DFT results

We ran r2SCAN on NiSi$_{64}$ (#166) and found that its heat of formation is 0.0 eV atom⁻¹.